Simulation summary

1. Cd2Zn8S8TeSe in Pm: LDA hole effective mass (harmonic mean over directions) 0.292 m_0